r²SCAN predicts that YSc2Hf3CN5 (space group Cm) has an atomic volume of 12.1 Å^3/atom.
TPSS gives the (11-20) facet of ordered Ga₀.₄Al₀.₆P (space group R3m) (7.7 Å thick layer) a calculated band gap of 1.40 eV.
HSE12s gives the (001) facet of YCo₄Sn₂Ge₄ (yttrium cobalt tin germanide) (space group I-42m) (12.5 Å thick layer) a WF of 4.88 eV.
HSE03 predicts that the (11-20) facet of intermetallic SrHgSn (space group P6₃mc) (4.9 Å thick layer) has a calculated band gap of 0.28 eV.
r²SCAN predicts that the (010) facet of RbGaP (rubidium gallium phosphide) (space group C2/m) (4.0 Å thick layer) has a specific surface energy of 0.35 J m-2.
N12 predicts that neutral bismuth on the palladium site (site 5 of 5) in intermetallic Pd₁₄AuBi (space group P4/mmm) (calculated in a cell of 32 atoms) has a DOS within ~0.4 eV of EF of 1.194 states/eV per atom.
TASK gives the neutral lithium vacancy in lithium tetrahydroborate (space group Ama2) (calculated in a cell of 48 atoms) a maximum local spin moment of 0.079 μ_B.
SevenNet-0 (machine-learned potential) predicts that GaAlSbP (space group Pm) has a longitudinal wave velocity of the polycrystalline aggregate of 4.619 km s⁻¹, a S-wave velocity of the polycrystalline material of 2.285 km s⁻¹ and a Debye characteristic temperature from elastic data of 261.9 K.
r²SCAN+SOC predicts that a tin atom occupying an aluminum lattice site in intermetallic Nb₄Al₃ (space group Cmmm) (substituted fraction x = 1/12) has a DOS within ~0.4 eV of EF of 0.763 states/eV per atom.
HSE06 gives the (010) facet of intermetallic Mn₃Fe₂Co (space group Cmm2) (3.9 Å thick layer) a calculated band gap of 0.00 eV.
AM05 predicts that a titanium atom occupying a tantalum lattice site in TaNb₂AlB₈ (tantalum niobium aluminum boride) (space group P6/mmm) (substituted fraction x = 1/4) has a DOS within ~0.4 eV of EF of 0.249 states/eV per atom.
r²SCAN+D3(BJ) predicts that V substituting for Al in zinc-blende AlP (space group F-43m) (1 in 27) has a net magnetic moment of the simulation cell (spin only) of 2 μ_B and a maximum local spin moment of 1.790 μ_B.